diamond-cubic Ge, Si_Ge–B_Ge, at the experimental lattice parameters, charge state -1, C_3v symmetry; RPBE; d(B–Si) at the defect (64-atom host supercell, 1 k-point): 2.069 angstrom
the aqueous cleavage of the Ge-Ge bond of Ge(OH)3-GeH3 (a cluster model of germanium) by HF2⁻ with NH4⁺, 3 further explicit waters, etchant at 1 mol/L, its parts already together, associative path; LC-ωPBE-D3(BJ)/SMD//B3LYP-D4 (remark: this method missed its lab check); free energy of the pre-reaction complex with respect to the isolated reactants at 25 °C: 31.5 kJ mol⁻¹; ΔG_TS1 referenced to the separate reactants (Ge–F bond making and H transfer, T = 25 °C): 48.5 kJ mol⁻¹; ΔG(INT1, adduct) at 25 °C relative to separated reactants: 32.9 kJ mol⁻¹; relative Gibbs energy of TS2 (Ge-Ge cleavage, 25 °C, separated reactants = 0): 163.0 kJ mol⁻¹; free energy of intermediate 2, with the bond cleaved and a new group on the centre, relative to the isolated reactants at 25 °C: 154.7 kJ mol⁻¹; Gibbs energy ΔG of transition state 3 (hydrogen transfer step) with respect to infinitely separated reactants at 25 °C: 158.7 kJ mol⁻¹
Hf-site Al near the a-HfO2/a-Al2O3 interface, d = 5.5 Å from interface 2 into a-HfO2, local coordination 6 × O; HISS (remark: one site in one model; involves a charge at which the stack's own anions bond to each other; the same calculation in HSE06 missed its lab check); effective correlation energy U for defect charge q = 0: -0.78 eV
amorphous SiO2 slab bearing 4.1 OH per square nanometer of surface, band of the bend of OH bonded to Si (the higher in wavenumber of 2 such; one mode per cell) at the reacting site after the step O-H* + O-Hf(OH)3* → (O)2Hf(OH)2* + H2O (earlier: HfCl4 binds at O-H and loses Cl as HCl, then H2O replaces the grafted group's Cl with OH, releasing HCl (three times)), 1.5 nm² per periodic cell; rev-vdW-DF2 (remark: such values missed their lab check in r2SCAN+rVV10; one small patch, and a learned potential made the glass; the product may have lower forms); vibrational frequency in the harmonic approximation: 1119 cm-1